Simulation summary

| compound | space group | functional | K_0 [GPa] |
|---|---|---|---|
| Au8In3Sn | Cm | r2SCAN | 85 |